Calculated properties

unsupported 2-cation-layer Hf0.5Zr0.5O2 (101) slab cleaved from the tetragonal P42/nmc phase, indexed on a 3.6 × 3.6 × 5.2 Å cell, Hf and Zr in alternate planes, with 4 H2O taken up on each face per 45 Å² cell / r2SCAN on r2SCAN+rVV10 geometries (remark: not checked against measurements; it may have no barrier to the lower form; only metastable) / formation energy relative to monoclinic P21/c bulk and gas-phase H2O at 0 K -135.2 meV per cation
unsupported 6-cation-layer HfO2 (010) slab cleaved from the centrosymmetric orthorhombic Pbcn phase, indexed on a 4.9 × 5.7 × 5.2 Å cell, with 2 H2O taken up on each face per 25 Å² cell / r2SCAN on r2SCAN+rVV10 geometries (remark: not checked against measurements; it may have no barrier to the lower form; only metastable) / formation energy relative to monoclinic P21/c bulk and gas-phase H2O at 0 K 56.9 meV per cation